D022 NbAl3 in I4/mmm, +2% biaxial strain in the (110) plane, other dimensions held by PBEsol → electronic density of states near the Fermi level (within about 0.2 eV) 0.171 states/eV per atom, ⟨v_F⟩ 2.851 10⁵ m/s, strain energy 13.07 meV per atom, average in-plane normal stress (+ tensile, − compressive) 6.365 GPa
BaAu4Sb2 in R-3m, no. 166, at the lattice parameters of SrAu4Sb2 by HSE06 → electronic density of states near the Fermi level (within about 0.2 eV) 0.178 states/eV per atom